* cadmium metaphosphate (I-4, #82): r²SCAN+U, scaled to measurement Eem(Mn²⁺) from r²SCAN+U 2.36 eV
* MgSc2O4 (Fd-3m): r²SCAN+U, scaled to measurement Eem(Mn²⁺) from r²SCAN+U 2.58 eV
* Ba2CaTeO6 (Fm-3m, #225): r²SCAN+U, scaled to measurement Eem(Mn²⁺) from r²SCAN+U 2.35 eV
* BaMgZnCl6 (Pc): r²SCAN+U, scaled to measurement Eem(Mn²⁺) from r²SCAN+U 1.92 eV
* MgZnSnO4 (Imma, #74): r²SCAN+U, scaled to measurement Eem(Mn²⁺) from r²SCAN+U 2.57 eV
* Ca3(CN2)S2 (P-3m1, #164): r²SCAN+U, scaled to measurement Eem(Mn²⁺) from r²SCAN+U 2.07 eV
* ZnS2O6F2 (R-3, #148): r²SCAN+U, scaled to measurement Eem(Mn²⁺) from r²SCAN+U 2.04 eV
* matlockite-type calcium fluorochloride: r²SCAN+U, scaled to measurement Eem(Mn²⁺) from r²SCAN+U 2.01 eV
* orthorhombic calcium stannate: r²SCAN+U, scaled to measurement Eem(Mn²⁺) from r²SCAN+U 2.01 eV
* MgB2H2F6 (P-3): r²SCAN+U, scaled to measurement Eem(Mn²⁺) from r²SCAN+U 2.21 eV
* cesium magnesium iodide (P6_3/mmc, #194), ion: Mn2+: r²SCAN+U, scaled to measurement Eem(Mn²⁺) from r²SCAN+U 1.84 eV
* calcium hypophosphite (C2/c, #15): r²SCAN+U, scaled to measurement Eem(Mn²⁺) from r²SCAN+U 2.08 eV
* Pb3ZnSnGe4O14 (P1, #1): r²SCAN+U, scaled to measurement Eem(Mn²⁺) from r²SCAN+U 1.75 eV
* fluoborite (Mg3(BO3)F3): r²SCAN+U, scaled to measurement Eem(Mn²⁺) from r²SCAN+U 1.87 eV
* magnesium thioaluminate (I-4, #82): r²SCAN+U, scaled to measurement Eem(Mn²⁺) from r²SCAN+U 2.17 eV
* lithium magnesium germanate (Pnma, #62): r²SCAN+U, scaled to measurement Eem(Mn²⁺) from r²SCAN+U 2.46 eV
* La2MgGa2O7 (P-42_1m, #113), ion: Mn2+: r²SCAN+U, scaled to measurement Eem(Mn²⁺) from r²SCAN+U 2.23 eV
* spinel cadmium aluminate (Fd-3m, #227): r²SCAN+U, scaled to measurement Eem(Mn²⁺) from r²SCAN+U 2.47 eV
* Rb2ZnSi2O6 (C2221): r²SCAN+U, scaled to measurement Eem(Mn²⁺) from r²SCAN+U 2.40 eV
* CdClF (P4/nmm, #129), ion: Mn2+: r²SCAN+U, scaled to measurement Eem(Mn²⁺) from r²SCAN+U 1.90 eV
* anhydrite (calcium sulfate): r²SCAN+U, scaled to measurement Eem(Mn²⁺) from r²SCAN+U 2.56 eV
* Pb3ZnP5O9N5 (P1): r²SCAN+U, scaled to measurement Eem(Mn²⁺) from r²SCAN+U 2.01 eV
* cadmium pyrophosphate (C2/m, #12), ion: Mn2+: r²SCAN+U, scaled to measurement Eem(Mn²⁺) from r²SCAN+U 2.10 eV
* CdSO4 (P6222): r²SCAN+U, scaled to measurement Eem(Mn²⁺) from r²SCAN+U 2.25 eV
* CdCl2 (R-3m): r²SCAN+U, scaled to measurement Eem(Mn²⁺) from r²SCAN+U 1.88 eV
* Li2MgCl4 (Imma, #74): r²SCAN+U, scaled to measurement Eem(Mn²⁺) from r²SCAN+U 1.96 eV
* Cs2Mg2(SO4)3 (P213): r²SCAN+U, scaled to measurement Eem(Mn²⁺) from r²SCAN+U 2.25 eV
* KCdPO4 (I-4, #82): r²SCAN+U, scaled to measurement Eem(Mn²⁺) from r²SCAN+U 2.09 eV